Simulation summary

- two-atom system of uncharged Li and Mg in free space, most stable electronic state found, plus sign indicates excess positive charge on the Mg side: scalar-relativistic r2SCAN dipole moment function μ(R) at R = 2 Å -1.70 D, dipole moment function μ(R) at R = 2.2 Å -0.94 D, dipole moment function μ(R) at R = 2.4 Å -1.19 D, dipole moment function μ(R) at R = 2.6 Å -1.32 D
- otherwise H-covered Si(001)-2×1 with rebonded SB steps, reaction Sb(CH3)3(g) → Sb(CH3)2* + CH3* (dissociative adsorption) at two neighbouring rebonded atoms at a step's foot (bare Si and bare Si), 4.73 nm² cell: r2SCAN+rVV10 ZPE contribution to the surface reaction barrier E_a, referenced to the adsorbed reactant -0.06 eV, change in the transition-state energy on including ZPE, versus separated reactants -0.01 eV, ZPE(adsorbed state before reaction) − ZPE(separated reactants) 0.05 eV, difference in zero-point energy between the product and the separated reactants (product minus reactants) 0.06 eV
- aqueous cleavage of the Si-O bond of Si((CH2)3NH2)(OH)2-OSiH3 (a cluster model of a low-k film or a silane's monolayer) by HF with H3O⁺, explicit solvation by 3 extra waters, 1 molar etchant in preassociated form, associative channel: LC-ωPBE-D3(BJ)/SMD//B3LYP-D4 (remark: this method missed its lab check; the change with temperature is unreliable) per-bond log10 TST rate (rate in s⁻¹) for 1 M preassociated etchant at T = 80 °C 5.9
- gaseous GaC12H25N2 in the saturated vapor over solid Ga2(C8H15N2)2(Et)4 (C8H15N2 has SMILES CCC(C)N=C1CCC[N-]1), hypothetical molecular crystal isostructural with its aluminum counterpart, space group P21/c, 2 formula units per primitive cell: PBE0-D4//rev-vdW-DF2 (remark: the same calculation in rev-vdW-DF2 missed its lab check on differences between like compounds; melting and decomposition are ignored; this method overstates metal-organics' vapor pressures, on average over tenfold) vapour-phase mole fraction at the temperature where the vapour pressure reaches 1 Torr 1
- elementary step CH2CCHCH* + O* → CHCHCCH* + OH* on Ru(10-15): RPBE//rev-vdW-DF2 (remark: not checked against measurements) ΔE of reaction with adsorbates at infinite separation 0.14 eV
- O vacancy near the interface of amorphous HfO2 on single-layer WSe2, 2.0 Å into the amorphous HfO2 from interface 1, total charge +2, reaction: H in the O vacancy + H on a nearby anion → the vacancy + H2: HSE06+D3(BJ) + transition-state theory with a kT/h prefactor (remark: one path at one site in one model; an end point may not be fully relaxed; not checked against measurements) common logarithm of the zero-point-corrected back-reaction rate in s⁻¹ at 125 °C 10.3, common logarithm of the zero-point-corrected back-reaction rate in s⁻¹ at 400 °C 11.6
- germanium (100) surface, 2×1 dimer reconstruction, with one hydrogen atom on each dimer atom, reaction Ge-H* + SiH3Cl → Ge-SiH3* + HCl, supercell area of 1.28 nm²: r2SCAN+rVV10 (remark: this method missed its lab check on barriers) activation barrier from the adsorbed state 1.69 eV, energy of the transition state with respect to the separated reactants 1.42 eV
- amorphous InGaZnO4 quenched at 270 K/ps, Ga atom (bonded to 5 O; 3.77 Å from the defect) at an O vacancy holding two H (charge +2; as one H on metal and a hydroxyl; the missing O was bonded to 3 Zn; nearest metals Zn at 1.8 Å, Zn at 2.2 Å, Zn at 2.5 Å, Zn at 3.2 Å and In at 3.7 Å): DFT-r2SCAN (remark: such values missed their lab check; a learned potential made the glass) gallium-71 quadrupolar coupling C_Q -27.1 MHz, η (EFG) 0.84
- subsurface B interstitial in Rh(111), 1.8 boron atoms per nm², in the most stable of the sites lying 2.15 to 4.3 Å under the surface: rev-vdW-DF2 (remark: this method missed its lab check on pure metals) energy change on absorbing one boron atom from BH3 gas, leaving 3/2 H2 in the gas phase (negative if energy is released) -1.18 eV, relative energy (on-surface boron taken as zero) 0.13 eV
- non-crystalline In-Zn oxide of metal composition In:Zn = 1:2, O atom (bonded to 1 In and 3 Zn; 3.20 Å from the defect) at an O vacancy holding one H (charge -1; as H on metal; the missing O was bonded to 1 In and 2 Zn; nearest metals Zn at 1.8 Å, Zn at 2.0 Å, In at 2.2 Å, In at 3.2 Å and Zn at 3.3 Å): DFT-r2SCAN (remark: not checked against measurements; a learned potential made the glass; it may ionize in a larger cell; metals trap two of the electrons, and in HSE06 such forms are almost never as stable as charge +1; without the cell's charged background, about 0.2 eV higher per unit of positive charge; with the core hole its sign may differ) initial-state ΔBE(O 1s) vs. the O mean in the defect-free film 0.38 eV, defect-induced initial-state shift in the O 1s binding energy of the same atom 0.07 eV
- Nb3Si [I-4], r2SCAN-relaxed structure: DFT-r2SCAN ⟨v_F⟩ 1.75 ×10⁵ m/s
- F-terminated α-cristobalite SiO2(101) surface (4.9 F/nm²) after adsorption of 2.5 HF molecules per nm², cell area 1.63 nm²: r2SCAN+rVV10 (remark: a rebuilt layer, which a real surface needn't reach) vacuum-level shift ΔE_vac from the unmodified surface, with the slab-interior potential as reference 0.13 eV
- TaN [P-6m2], free-standing 0.72 nm thick (0001) film, 5 atomic layers, both faces Ta-terminated, 300 K, current along [11-20]: PBEsol on rescaled r2SCAN geometries (remark: not checked against measurements; functionals differ widely on its moments) conductance per unit width in the ballistic limit (Fermi energy shifted by -0.2 eV) 9.81 G₀/nm, conductance per unit width in the ballistic limit (Fermi energy shifted by -0.1 eV) 9.41 G₀/nm, conductance per unit width in the ballistic limit (Fermi energy shifted by +0.1 eV) 7.05 G₀/nm, conductance per unit width in the ballistic limit (Fermi energy shifted by +0.2 eV) 5.87 G₀/nm
- non-crystalline In-Ga oxide of metal composition In:Ga = 1:5, Ga atom (neighbours O at 1.87, 1.88, 1.91, 1.91 and 2.09 Å; nearest metal Ga at 2.86 Å; 4.74 Å from the defect) at an O vacancy holding one H (charge 0; as H on metal; the missing O was bonded to 3 Ga; nearest metals Ga at 1.9 Å, Ga at 1.9 Å, Ga at 2.0 Å, Ga at 3.1 Å and Ga at 3.6 Å): HSE06 on r2SCAN geometries (remark: not checked against measurements; a learned potential made the glass; this method's Ga and In couplings were 30 to 70% too small in two measured radicals; the isotropic part lacks core polarization; this form is never the stable one in HSE06) isotropic ⁶⁹Ga hyperfine interaction A_iso 73.3 MHz, smallest-magnitude principal component of the ⁶⁹Ga HFC tensor 71.9 MHz, intermediate-magnitude principal value of the ⁶⁹Ga hyperfine tensor 72.6 MHz, largest-magnitude principal value of the ⁶⁹Ga hyperfine tensor 75.5 MHz
- pseudomorphic Co on monolayer h-BN: DFT-PBEsol (remark: the same calculation in r2SCAN+rVV10 missed its lab check on wetting) differential formation energy per atom of monolayer 1, unstrained bulk metal reference (wetting if negative) 1.81 eV, layer-resolved formation energy per atom, ML 2, relative to unstrained bulk metal -0.46 eV, layer-resolved formation energy per atom, ML 3, relative to unstrained bulk metal 0.06 eV, areal energy cost of depositing the first monolayer from the bulk metal (negative if favorable) 5.34 J/m^2, −E_ads per atom for the first monolayer, relative to free atoms (positive = bound) 4.01 eV
- the Σ99 (771)[1-10] symmetric tilt grain boundary in fcc Ir: r2SCAN + Landauer transport (remark: this method missed its lab check) areal resistance 0.422 fΩ m², ⟨R⟩, average electron reflection probability 45.8 %, Landauer G/A 1.086 ×10¹⁵ S/m²